Simulation summary

crystal  system  method  remark  result
reaction RhH<sub>2</sub>F(g) → RhH<sub>2</sub>(g) + F(g)  -  r2SCAN-D4//ωB97X-D3(BJ)  not checked against measurements; a species has a lower, rearranged form  dissociation energy at 0 K 3.81 eV
one added water molecule (whole or as two hydroxyls) in amorphous In-Ga oxide (In:Ga = 3:1)  at a site beside a void where it rests at charge 0 as two hydroxyls, with O bonded to In at 2.08 Å, In at 2.18 Å, and O bonded to Ga at 2.02 Å, In at 2.11 Å  HISS  a learned potential made the glass; not checked against measurements, and a related check on crystals missed; one site in one model  energy of two hydroxyls relative to the intact molecule -0.37 eV
Si(001)-(2×1), bare except at the reaction site  reaction SnH2* → SnH* + H* (decomposition of an adsorbed fragment; the group's H moves to a surface Si atom that is bonded to its site) bridging neighbouring atoms of two dimers in one row (Si and Si), cell cross-section 2.36 nm² parallel to the surface  r2SCAN+rVV10  not checked against measurements  reaction energy to the product at the most stable site found -0.88 eV
a-HfO<sub>2</sub> with a surface OH coverage of 6.7 per nm²  reaction [C4H9S]* + MoCl5 → Cl* + [C4H9S]MoCl4 at a full inhibitor layer of butanethiol (bound by BuSH + OH* → C4H9S* + H2O; 3.3 per nm²), cell footprint 1.19 nm²  rev-vdW-DF2//r2SCAN+rVV10  not checked against measurements; one patch of a glass that a learned potential made; the separated products may be too high  reaction energy from the separated reactants to the separated products -0.71 eV